Simulation summary

Ti2Pb3 (Fdd2, #43) / r2SCAN meta-GGA / electronic density of states near the Fermi level (within about 0.2 eV): 0.766 states/eV per atom
Hf2IrPdSi2 (Pmn21, #31) / r2SCAN meta-GGA / electronic density of states near the Fermi level (within about 0.4 eV): 0.473 states/eV per atom / energy difference ΔE with respect to the P21/c ordered configuration: 8.584 meV/atom
rhombohedral DyOF / r2SCAN-L / total magnetic moment per atom: 1.67 μB/atom
Pd3Al (Pm-3m, #221), with the lattice vectors of Pd3Sn / HSE06 hybrid DFT / calculated bandgap: 0.00 eV
Ta2SiSeTe (P3m1, #156), uniaxially strained by +1% along [1-100] / r2SCAN+D3(BJ) / mean ε_trans: -0.231 %
Mn2Hg5Ga (Pbam, #55) / PET-OMat-S (machine-learned potential) (remark: not the ground state) / atomic volume: 21.8 Å^3/atom
Sc2CuGeO5 (P3m1, #156) / r2SCAN+rVV10 / atomic volume: 11.9 Å^3/atom
Co4In3Sn3 (P2/c, #13) / DFT (PBEsol) / electronic density of states near the Fermi level (within about 0.4 eV): 0.683 states/eV per atom
Sc8Si2N2Se3S (C2/m, #12) / BEEF-vdW / electronic density of states near the Fermi level (within about 0.4 eV): 0.341 states/eV per atom
Hf4N (Cmce) / r2SCAN meta-GGA / formation enthalpy: -0.88 eV atom⁻¹
IrTl2BiO8 (Cmmm, #65) / SCAN+rVV10 / atomic volume: 13.5 Å^3/atom
MgScTi4Ni6 (I4/mmm), -2.4% uniaxial strain along [110], other dimensions held / r2SCAN meta-GGA / mean nearest-neighbour distance: 2.533 Å / minimum first-shell coordination distance d_min of Ni: 2.451 Å / distance from Ni to its farthest first-shell neighbor: 3.022 Å